| Formula | Space group | Functional | Binding energy Eb of the lowest-energy direct exciton [eV] | Spectral position of the lowest-energy bright exciton [eV] | Refractive index at 589 nm including excitonic effects | lab value |
|---|---|---|---|---|---|---|
| h-boron nitride | P6_3/mmc | G0W0+BSE | 0.842 | 5.734 | 2.103 | exciton binding energy = 130 meV, or 0.13 eV (hexagonal), refractive index = 1.952 (3-coordinated, at 589 nm, mean over crystal directions) |
| cubic Sr4H3F5 | P-43m | HSE06+BSE | 1.903 | 4.412 | 1.710 | - |